Calculated properties

orthorhombic Al3Ni [#47], +1.6% biaxial strain in the (001) plane | LDA | N(E) within ~0.2 eV of E_F 0.397 states/eV per atom | average v_F 7.651 10⁵ m/s | avg. in-plane stress (+ = tension) 1.085 GPa
tetragonal TiBa2GeO6 [#123] | HSE | enthalpy of formation -2.75 eV atom⁻¹
orthorhombic SnInCu2 [#59], started as Pmmn | r²SCAN | N(E) within ~0.2 eV of E_F 0.326 states/eV per atom
In5N2As2Sb [R3m], -2% uniaxial strain along [0001] | SOGGA | E_strain 3.129 meV atom⁻¹ | uniaxial stress σ (positive in tension) -2.108 GPa
trigonal VTi2SSe5 [#156], +3% shear strain between [11-20] and [1-100] | r²SCAN+D3(BJ) | magnetic moment 0.12 Bohr magnetons per atom
CdAl2O4 [Imma] | GGA-PBEsol | transverse wave speed c_T in a polycrystalline solid 4.016 km/s | Debye characteristic temperature from elastic data 609.3 K
trigonal AgRh3Ir2 [#156], +1.5% uniaxial strain along [0001] | GGA-PBEsol | volume 14.3 Å³/atom
rhombohedral ZnSe [#160] | PET-MAD-S 1.6+D3(BJ) (machine-learned potential) | elastic stiffness coefficient c44 24.51 GPa | Poisson's ratio (Voigt–Reuss–Hill average) 0.300 | longitudinal acoustic velocity (polycrystalline average) 4.366 km/s | transverse wave speed c_T in a polycrystalline solid 2.334 km/s | Debye characteristic temperature from elastic data 275.5 K [measured: ZnSe (F-43m): Poisson's ratio = 0.28 (polycrystal, CVD), longitudinal speed of sound = 4.37 km/s, transverse speed of sound = 2.46 km/s; ZnSe (cubic, F-43m): Debye temperature = 273 K (300 K)]
tetragonal V5TiGe2 [#115], at 12 GPa | r²SCAN | N(E) within ~0.2 eV of E_F 1.314 states/eV per atom
rhombohedral CaGe2P2 [#166], +1.6% biaxial strain in the (0001) plane | r²SCAN | calculated E_g 0.00 eV
monoclinic GaMgF5 [#15], -3.6% biaxial strain in the (100) plane | HSE | m_e* 0.56 m0
tetragonal CrCs2ClBr5 [#107], spins alternating (110) planes | AM05 (remark: doubtful: it includes the strain energy of another functional's geometry) | E − E(FM start) 25.10 meV per Cr atom
tetragonal MnSr2Ge2OS6 [#113], no spin | HISS (remark: doubtful: it includes the strain energy of another functional's geometry) | ΔE vs. FM start 4938 meV per Mn atom
tetragonal ordered Cd0.5Hg0.5SiP2 [#82] | HSE | calculated E_g 2.01 eV
hexagonal Al3Ti2Hf2 [#191], +1.5% uniaxial strain along [1-100] | WC | calculated E_g 0.00 eV
tetragonal Li4NI [#129] | M08-HX | calculated minimum direct band gap 3.373 eV
orthorhombic CoIr5Ta2 [#38], +1% biaxial strain in the (001) plane | rSCAN | N(E) within ~0.2 eV of E_F 0.450 states/eV per atom
trigonal HfTe2 [#164] | WC | volume 28.8 Å³/atom
tetragonal Cu4La2GeSb3 [#115] | GGA-PBEsol | volume 20.2 Å³/atom
Al2Si2O7 [Fd-3m] | r²SCAN | density 4.062 g/cm^3 | mean nearest-neighbour distance 1.798 Å | cell length a 8.989 Å | mean Al-site bond distance (CN = 2) 1.946 Å [measured: Al2Si2O7 (metakaolinite): density = 2.6 g/cm³ (298 K)]
Mn2Co3Au3 [Pmmm] | HISS (remark: doubtful: it relaxed to a cell whose proportions differ from the given one's by over 8%) | magnetic moment 1.85 Bohr magnetons per atom
tetragonal In2Lu2La2O [#139] | r²SCAN | elastic stiffness coefficient c33 105.0 GPa | elastic stiffness coefficient c44 29.75 GPa | Poisson's ratio (Voigt–Reuss–Hill average) 0.234 | longitudinal acoustic velocity (polycrystalline average) 3.860 km/s | transverse wave speed c_T in a polycrystalline solid 2.274 km/s | Debye characteristic temperature from elastic data 251.9 K
tetragonal SnRu6Cr [#123] | r²SCAN | enthalpy of formation 0.18 eV atom⁻¹
trigonal Ta2Pd3S8 [#164] | optB88-vdW (remark: doubtful: it includes the strain energy of another functional's geometry) | enthalpy of formation -0.79 eV atom⁻¹